Calculated properties

crystal, space group, case, functional, remark, surface energy per unit area [J/m²], measured
EuGe2-type calcium disilicide(112̄0) surface, -, thickness t = 5.8 Å, PBE, -, 0.8, -
C38-type manganese aluminum germanide(001) surface, -, thickness t = 17.5 Å, r2SCAN, doubtful: it includes the strain energy of another functional's geometry, 1.3, -
orthorhombic AlNbO₄ (aluminium niobate), #60, "(010) surface plane, thickness t = 5.6 Å", r²SCAN+D3(BJ), -, 1.1, -
2H-zinc(II) selenide(101̄0) surface, -, thickness t = 3.5 Å, PET-OMAD-S (machine-learned potential), -, 0.3, "ZnSe (F-43m): surface energy = 0.6 J/m² ((110) face, fracture energy, fracture experiments)"
monoclinic TaAs₂ (tantalum diarsenide), #12, "(100) surface plane, thickness t = 12.2 Å", PET-OMAD-S (machine-learned potential), -, 1.6, -
rhombohedral Pb₂SSe(112̄0) surface, #160, thickness t = 8.4 Å, PBEsol, doubtful: it includes the strain energy of another functional's geometry, 0.4, -
Hf2ZrCN, R3m, "(11-20) surface, 4.9 Å film", r2SCAN, -, 2.8, -
Sb4Se3Te3, C2/m, "(010) surface, 6.2 Å film", PET-OMat-S (machine-learned potential), -, 0.4, -
CrSi2-type tantalum digermanide(0001) surface, -, thickness t = 13.6 Å, PBE, -, 1.7, -
monoclinic SnSi₂N₄(010) surface, #11, thickness t = 7.6 Å, rSCAN, doubtful: it includes the strain energy of another functional's geometry, 2.1, -
orthorhombic SrMgF₄ (strontium magnesium tetrafluoride), #36, "(010) surface plane, thickness t = 22.1 Å", LDA, doubtful: it includes the strain energy of another functional's geometry, 0.6, -
hcp indium metal(0001) surface, -, thickness t = 10.5 Å, PBEsol, -, 0.4, In (I4/mmm): mean surface energy = 0.63 J/m² (generally measured just below melting point)
rutile VO2, P42/mnm, "(100) surface, 11.5 Å film", SevenNet-0 (machine-learned potential), -, 0.6, -
Re2RuPtSi2, Pmn21, "(100) surface, 7.9 Å film", SevenNet-0 (machine-learned potential), -, 1.6, -
rocksalt indium(III) phosphide(110) surface, #225, thickness t = 3.9 Å, revPBE, -, 0.4, "InP (F-43m): surface energy = 0.86 J/m² (single crystal, (110) face, indentation bend fracture)"
hexagonal RuNiAl₆(112̄0) surface, #187, thickness t = 8.4 Å, PET-OMat-S (machine-learned potential), -, 1.2, -